Calculated properties

trigonal Rh3Zn2Zr in P-3m1, neutral zinc on the zirconium site, 36 atoms per supercell; vdW-DF3-opt1; mean density of states in a window of roughly ±0.4 eV centred on EF: 0.409 states/eV per atom
tetragonal Au5GeIn in P4/mmm, neutral interstitial boron atom, 28 atoms per supercell, pure elements as reference; GAM (remark: doubtful: it includes the strain energy of another functional's geometry); E_f: 4.2 eV
tetragonal AsScSr in P4/nmm, neutral arsenic vacancy, 48 atoms per supercell; r2SCAN meta-GGA; mean density of states in a window of roughly ±0.4 eV centred on EF: 0.816 states/eV per atom
Sr9LaPd4In2 in C2/m, far pair; r²SCAN+SOC; mean density of states in a window of roughly ±0.4 eV centred on EF: 0.585 states/eV per atom